{"compound": "pristine Mo(110)", "system": "reaction SiMe3(NEt2) → C7H18NSi* + H* (by C-H scission; SiMe3(NEt2) = (diethylamino)trimethylsilane), 1.12 nm² periodic slab model", "method": "RPBE//r²SCAN+rVV10", "remark": "not checked against measurements", "reaction energy from the separated reactants to the adsorbed products [eV]": 0.69}
{"compound": "Ru(0001) at a terrace loading of 1.0 Cl/nm²", "system": "etch step *RuCl3 + *Cl → RuCl4(g) (the Ru is an adatom, and takes Cl from the terrace), in-plane supercell area: 1.01 nm2", "method": "RPBE//r²SCAN+rVV10", "remark": "not checked against measurements; a structure isn't fully relaxed; the initial surface has a lower form; the open-shell product is less sure", "reaction energy to the separated products [eV]": 4.00}